Simulation summary

harmonic phonons in HSE06 (as a correction to r²SCAN's) run on Sr₆ScGa(BO₃)₆ (R-3) finished: root-mean-square displacement of Sr along one axis at 298 K by HSE06 = 0.084 Å, mean frequency of Sr's vibrations by HSE06 = 135 cm⁻¹